Task: estimate the PET-OMat-S (machine-learned potential) result for MnCo₅Ga₂ (space group No. 139) (remark: without LO-TO splitting).
Answer: top optical phonon 268 cm-1

Task: estimate the PBEsol result for K2ZrTaS6 (space group Fm-3m) (remark: without LO-TO splitting).
Answer: top optical phonon 471 cm-1

Q: What does PET-OMat-S (machine-learned potential) give for HfNi₂As₂ (space group No. 139) (remark: without LO-TO splitting)?
A: The top optical phonon is 287 cm-1.

Task: estimate the PBEsol result for Zr₂Sn (space group No. 194) (remark: without LO-TO splitting).
Answer: top optical phonon 223 cm-1

Q: What does PET-OMat-S (machine-learned potential) give for Ni₄In₃Sn₃ (space group No. 156) (remark: without LO-TO splitting)?
A: The top optical phonon is 214 cm-1.

Task: estimate the PET-OMAD-S (machine-learned potential) result for Ta₄Zr₃W (space group No. 123) (remark: without LO-TO splitting).
Answer: top optical phonon 182 cm-1

Task: estimate the PET-OMat-S (machine-learned potential) result for Nb₅Ni (space group No. 123) (remark: without LO-TO splitting).
Answer: top optical phonon 222 cm-1

Task: estimate the PBEsol result for Pt₃Au₂Ga₂ (space group No. 166) (remark: without LO-TO splitting).
Answer: top optical phonon 218 cm-1